PET-OMat-S (machine-learned potential) run on AgNi2Au2Sn in Imm2 finished: volume per atom = 17.0 Å³ per atom